Simulation summary

Bi2BaO6 (P-31m, #162) / r²SCAN+D3(BJ) (remark: doubtful: it includes the strain energy of another functional's geometry) / E_form: -1.56 eV/atom
TiHf2SSe5 (P3m1, #156) / RPA@r²SCAN / E_form: -1.43 eV/atom
CoFeMn2Ba2P4 (C222, #21) / r²SCAN+rVV10 (remark: doubtful: a missing or small moment may come from starting with too little spin, or none) / E_form: -0.79 eV/atom
AlAuV4C2 (P-6m2, #187) / optB86b-vdW / E_form: -0.50 eV/atom
ZrScRu2Co4C2 (I4/mmm) / MACE-MPA-0 (machine-learned potential) / E_form: -0.28 eV/atom
TaV2MoC4 (Pmm2, #25) / SOGGA / E_form: -0.39 eV/atom
Zr3S2Se4 (P-3m1, #164) / rVV10 / E_form: -1.44 eV/atom
InIrTiCa (F-43m, #216) / DFT-PBEsol / E_form: -0.31 eV/atom
AlGa2In3Sb6 (P3m1, #156) / DFT-PBEsol / E_form: -0.07 eV/atom
ZrSH2 (R3m, #160) / RPA@r²SCAN / E_form: -1.01 eV/atom
Cu2Sr4N (I4/mmm, #139) / r²SCAN+SOC / E_form: -0.17 eV/atom
GaAuPtMg2 (C2/c, #15) / SG4 / E_form: -0.58 eV/atom
NbTi2InB (P4/mmm) / DFT (r2SCAN) / E_form: -0.37 eV/atom
Ti2MoGa2 (C2/m) / PET-MAD-S 1.6 (machine-learned potential) / E_form: -0.32 eV/atom
HfZr3N4 (Pm-3m) / DFT (r2SCAN) / E_form: -1.93 eV/atom
Pb2CdZnP3As (P1, #1) / SG4 (remark: doubtful: it includes the strain energy of another functional's geometry) / E_form: 0.12 eV/atom
ZrInTe (P4/nmm, #129) / DFT-PBEsol / E_form: -0.33 eV/atom
ZnLiPSe4 (I-4, #82) / DFT-PBEsol / E_form: -0.48 eV/atom
In2Hg2Cu2Te3S3 (P1, #1) / DFT (r2SCAN) / E_form: -0.38 eV/atom
AlSr3O4F (I4/mcm, #140) / DFT (r2SCAN) / E_form: -3.35 eV/atom
NbHfAsP (P-6m2, #187) / rVV10 (remark: doubtful: it includes the strain energy of another functional's geometry) / E_form: -0.84 eV/atom
BaLaPd2Sb2 (P-3m1) / hybrid DFT (HSE06) (remark: doubtful: it includes the strain energy of another functional's geometry) / E_form: -1.26 eV/atom
Zn6Ru2Cd3Ca (R3m, #160) / DFT (r2SCAN) / E_form: -0.13 eV/atom
2H delafossite AlAuO2 / LAK / E_form: -2.14 eV/atom